clean rutile SnO2(110) slab, ordered monolayer of the sulfonic acid C10H5F17O3S (R-SO3H → RSO3* + H*, R = 1H,1H,2H,2H-perfluorodecyl, H* on a surface anion), 3.11 molecules per nm², 2 per cell
functional: r²SCAN+rVV10 on rev-vdW-DF2 geometries
remark: this kind of calculation missed its lab check; sensitive to the slab's thickness; such changes were mostly too negative
change in work function after coating, taken as the vacuum-level step with band bending neglected: 0.07 eV

clean rutile GeO2(110) slab, ordered monolayer of the carboxylic acid C19H38O2 (R-COOH → RCOO* + H*, R = octadecyl, H* on a surface anion), 2.8 molecules per nm², 1 per cell
functional: BEEF-vdW on rev-vdW-DF2 geometries
remark: this kind of calculation missed its lab check; sensitive to the slab's thickness; such changes were mostly too negative
change in work function after coating, taken as the vacuum-level step with band bending neglected: -2.47 eV

bare Rh(111), ordered monolayer of the alkyne C8H6 (R-C≡CH → RCC* + ½ H2, R = phenyl), 3.22 molecules per nm², 1 per cell
functional: r²SCAN+rVV10 on rev-vdW-DF2 geometries
remark: this kind of calculation missed its lab check; such changes were mostly too negative
work function change upon coating: -1.32 eV

bare Ti(0001) surface, ordered monolayer of the phosphonic acid C4H11O3P (R-PO(OH)2 → RPO3H* + ½ H2, R = butyl), 3.37 molecules per nm², 1 per cell
functional: BEEF-vdW on rev-vdW-DF2 geometries
remark: this kind of calculation missed its lab check; r2SCAN+rVV10's magnetism here may be an artefact; such changes were mostly too negative; a packing that reacted further is lower, so the layer may not last; without spin, though the layer may be magnetic
work function change upon coating: -1.82 eV

bare RuAl(110), ordered monolayer of the phosphonic acid C11H23O3P (R-PO(OH)2 → RPO3H* + ½ H2, R = undec-10-enyl), 3.99 molecules per nm², 1 per cell
functional: r²SCAN+rVV10 on rev-vdW-DF2 geometries
remark: this kind of calculation missed its lab check; r2SCAN+rVV10's magnetism here may be an artefact; such changes were mostly too negative
work function change upon coating: -0.82 eV

bare Ir(111) surface, ordered monolayer of the amine C12H27N (R-NH2 → RNH2*, R = dodecyl), 3.93 molecules per nm², 1 per cell
functional: BEEF-vdW on rev-vdW-DF2 geometries
remark: this kind of calculation missed its lab check; such changes were mostly too negative
work function change upon coating: -3.06 eV

bare Al(111) surface, ordered monolayer of the sulfonic acid C10H5F17O3S (R-SO3H → RSO3* + ½ H2, R = 1H,1H,2H,2H-perfluorodecyl), 3.63 molecules per nm², 1 per cell
functional: optB88-vdW on rev-vdW-DF2 geometries
remark: this kind of calculation missed its lab check; such changes were mostly too negative; noisy by about 0.05 eV; a thicker slab binds a little more weakly
work function change upon coating: 0.78 eV

clean AlN(10-10), ordered monolayer of the carboxylic acid C13H10O2 (R-COOH → RCOO* + H*, R = biphenyl-4-yl, H* on a surface anion), 3.24 molecules per nm², 1 per cell
functional: rev-vdW-DF2
remark: this kind of calculation missed its lab check; such changes were mostly too negative
change in work function after coating, taken as the vacuum-level step with band bending neglected: -1.82 eV

bare Co(0001), ordered monolayer of the thiol C6H5F9S (R-SH → RS* + ½ H2, R = 1H,1H,2H,2H-perfluorohexyl), 3.81 molecules per nm², 2 per cell
functional: r²SCAN+rVV10 on rev-vdW-DF2 geometries
remark: this kind of calculation missed its lab check; such changes were mostly too negative
work function change upon coating: 0.30 eV

bare hexagonal La2O3(0001), ordered monolayer of the sulfonic acid C6H6O3S (R-SO3H → RSO3* + H*, R = phenyl, H* on a surface anion), 4.99 molecules per nm², 2 per cell
functional: optB88-vdW on rev-vdW-DF2 geometries
remark: this kind of calculation missed its lab check; such changes were mostly too negative; includes a rearrangement of the surface
change in work function after coating, taken as the vacuum-level step with band bending neglected: -1.36 eV

bare Cu(110) surface, ordered monolayer of the phosphonic acid C10H6F17O3P (R-PO(OH)2 → RPO3H* + ½ H2, R = 1H,1H,2H,2H-perfluorodecyl), 3.72 molecules per nm², 2 per cell
functional: optB88-vdW on rev-vdW-DF2 geometries
remark: this kind of calculation missed its lab check; such changes were mostly too negative; noisy by about 0.05 eV; a thicker slab binds a little more weakly
work function change upon coating: 0.98 eV

clean α-Al2O3(1-102) surface, ordered monolayer of the sulfonic acid C4H10O3S (R-SO3H → RSO3* + H*, R = butyl, H* on a surface anion), 4.11 molecules per nm², 1 per cell
functional: r²SCAN+rVV10 on rev-vdW-DF2 geometries
remark: this kind of calculation missed its lab check; such changes were mostly too negative
change in work function after coating, taken as the vacuum-level step with band bending neglected: -1.11 eV

bare GaN(10-10), ordered monolayer of the carboxylic acid C13H10O2 (R-COOH → RCOO* + H*, R = biphenyl-4-yl, H* on a surface anion), 2.43 molecules per nm², 2 per cell
functional: BEEF-vdW on rev-vdW-DF2 geometries
remark: this kind of calculation missed its lab check; such changes were mostly too negative
change in work function after coating, taken as the vacuum-level step with band bending neglected: -1.15 eV

bare Pt(111) surface, ordered monolayer of the carboxylic acid C3H6O2 (R-COOH → RCOO* + ½ H2, R = ethyl), 4.28 molecules per nm², 2 per cell
functional: r²SCAN+rVV10 on rev-vdW-DF2 geometries
remark: this kind of calculation missed its lab check; such changes were mostly too negative
work function change upon coating: -2.02 eV

bare Nb(110) surface, ordered monolayer of the carboxylic acid C7H6O2 (R-COOH → RCOO* + ½ H2, R = phenyl), 3.72 molecules per nm², 2 per cell
functional: rev-vdW-DF2
remark: this kind of calculation missed its lab check; such changes were mostly too negative; a carboxylate has bent over, and binds through its carbon too
work function change upon coating: -1.13 eV

clean NiAl(110), ordered monolayer of the phosphonic acid C12H27O3P (R-PO(OH)2 → RPO3* + H2, R = dodecyl), 3.46 molecules per nm², 2 per cell
functional: BEEF-vdW on rev-vdW-DF2 geometries
remark: this kind of calculation missed its lab check; such changes were mostly too negative; the molecules pull a cation off the surface, and may etch it
work function change upon coating: -1.23 eV

bare MgO(100), ordered monolayer of the sulfonic acid C8H18O3S (R-SO3H → RSO3* + H*, R = octyl, H* on a surface anion), 3.25 molecules per nm², 2 per cell
functional: r²SCAN+rVV10 on rev-vdW-DF2 geometries
remark: this kind of calculation missed its lab check; such changes were mostly too negative
change in work function after coating, taken as the vacuum-level step with band bending neglected: 0.98 eV

clean β-Ga2O3(010) slab, ordered monolayer of C6H6O (R-OH → RO* + H*, R = phenyl, H* on a surface anion), 1.46 molecules per nm², 1 per cell
functional: optB88-vdW on rev-vdW-DF2 geometries
remark: this kind of calculation missed its lab check; such changes were mostly too negative; includes a rearrangement of the surface
change in work function after coating, taken as the vacuum-level step with band bending neglected: -0.18 eV

clean TiC(100), ordered monolayer of the carboxylic acid C5H10O2 (R-COOH → RCOO* + ½ H2, R = butyl), 3.57 molecules per nm², 1 per cell
functional: optB88-vdW on rev-vdW-DF2 geometries
remark: this kind of calculation missed its lab check; such changes were mostly too negative; noisy by about 0.05 eV
work function change upon coating: -0.30 eV

clean rutile TiO2(110) slab, ordered monolayer of the carboxylic acid C8H8O2 (R-COOH → RCOO* + H*, R = benzyl, H* on a surface anion), 5.23 molecules per nm², 2 per cell
functional: r²SCAN+rVV10 on rev-vdW-DF2 geometries
remark: this kind of calculation missed its lab check; sensitive to the slab's thickness; such changes were mostly too negative; not every molecule is bonded to the surface; protons moved, so the layer isn't quite the equation's product
change in work function after coating, taken as the vacuum-level step with band bending neglected: -1.90 eV

bare Ni(111) surface, ordered monolayer of the sulfonic acid C4H10O3S (R-SO3H → RSO3* + ½ H2, R = butyl), 4.81 molecules per nm², 1 per cell
functional: BEEF-vdW on rev-vdW-DF2 geometries
remark: this kind of calculation missed its lab check; such changes were mostly too negative
work function change upon coating: -0.46 eV

4H-SiC(0001) slab whose top Si atoms each carry one OH, ordered monolayer of the silanetriol C11H24O3Si (O-H* + R-Si(OH)3 → O-Si(OH)2R* + H2O, R = undec-10-enyl), 4.88 molecules per nm², 2 per cell
functional: r²SCAN+rVV10 on rev-vdW-DF2 geometries
remark: this kind of calculation missed its lab check; on the hexagonally stacked one of this polytype's two terraces; such changes were mostly too negative; the silanes aren't cross-linked; the uncoated slab has two close forms, which differ in work function
change in work function after coating, taken as the vacuum-level step with band bending neglected: 0.30 eV

clean Cu2O(111), ordered monolayer of the carboxylic acid C8H8O2 (R-COOH → RCOO* + H*, R = benzyl, H* on a surface anion), 4.84 molecules per nm², 3 per cell
functional: r²SCAN+rVV10 on rev-vdW-DF2 geometries
remark: this kind of calculation missed its lab check; such changes were mostly too negative; a non-stoichiometric surface may be more stable; not every molecule is bonded to the surface; protons moved, so the layer isn't quite the equation's product; includes a rearrangement of the surface
change in work function after coating, taken as the vacuum-level step with band bending neglected: -1.27 eV

bare Ag(111) surface, ordered monolayer of the thiol C11H24OS (R-SH → RS* + ½ H2, R = 11-hydroxyundecyl), 3.97 molecules per nm², 2 per cell
functional: BEEF-vdW on rev-vdW-DF2 geometries
remark: this kind of calculation missed its lab check; without the metal adatoms that real thiolates bind; such changes were mostly too negative
work function change upon coating: -0.16 eV

bare wurtzite ZnO(10-10), ordered monolayer of the sulfonic acid C6H6O3S (R-SO3H → RSO3* + H*, R = phenyl, H* on a surface anion), 2.39 molecules per nm², 2 per cell
functional: optB88-vdW on rev-vdW-DF2 geometries
remark: this kind of calculation missed its lab check; such changes were mostly too negative
change in work function after coating, taken as the vacuum-level step with band bending neglected: -0.68 eV

bare Re(0001) surface, ordered monolayer of the carboxylic acid C7H6O2 (R-COOH → RCOO* + ½ H2, R = phenyl), 4.36 molecules per nm², 2 per cell
functional: optB88-vdW on rev-vdW-DF2 geometries
remark: this kind of calculation missed its lab check; such changes were mostly too negative; noisy by about 0.05 eV; a ring has leant over, and binds through its carbons
work function change upon coating: -1.41 eV

bare (-111)-oriented monoclinic ZrO2 surface, ordered monolayer of the phosphonic acid C11H25O4P (R-PO(OH)2 → RPO3H* + H*, R = 11-hydroxyundecyl, H* on a surface anion), 2.25 molecules per nm², 1 per cell
functional: BEEF-vdW on rev-vdW-DF2 geometries
remark: this kind of calculation missed its lab check; such changes were mostly too negative; protons moved, so the layer isn't quite the equation's product
change in work function after coating, taken as the vacuum-level step with band bending neglected: -0.30 eV

clean TiN(100), ordered monolayer of the phosphonic acid C18H39O3P (R-PO(OH)2 → RPO3H* + ½ H2, R = octadecyl), 3.74 molecules per nm², 1 per cell
functional: rev-vdW-DF2
remark: this kind of calculation missed its lab check; such changes were mostly too negative
work function change upon coating: 0.38 eV